Calculated properties

HISS gives Sn2MnTe4 (space group C2/m, monoclinic) (remark: doubtful: it relaxed to a cell whose proportions differ from the given one's by over 8%) a largest on-site spin moment of 4.741 μ_B. vdW-DF2 predicts that SrCaMnSeO6 (space group I-4) (remark: not the ground state) has a largest on-site spin moment of 2.697 μ_B. r²SCAN gives thortveitite-type Co2As2O7 (at 5 GPa) a largest on-site spin moment of 2.652 μ_B. LDA gives Rb2VCl3F (space group Immm, orthorhombic) ([001] axis strained uniaxially by +1.6%) (remark: not the ground state) a largest on-site spin moment of 3.055 μ_B. PBEsol+SOC gives CrSbF6 (space group R-3) (+4.5% shear strain between [1-100] and [0001]) a largest on-site spin moment of 2.807 μ_B and a largest orbital moment magnitude on any atom of 0.047 μ_B. AM05 predicts that Li2CrOF5 (space group Cm, monoclinic) (at the lattice parameters of Li2MoOF5) has a largest on-site spin moment of 1.071 μ_B. r²SCAN predicts that KVI3 (space group P63/mmc) (remark: not the ground state) has a largest on-site spin moment of 2.789 μ_B. HSE06 gives Ni2GeO4 (space group Fd-3m) a largest on-site spin moment of 1.740 μ_B. Experiment gives it an ordered moment of 2.2 μB (cubic, for Ni, 4.2 K).